Simulation summary

alpha-TiO (space group C2/m) by PBEsol → d_min(Ti–any atom) 1.973 Å
titanium dioxide(B) (space group C2/m) by LDA → d_min(Ti–any atom) 1.754 Å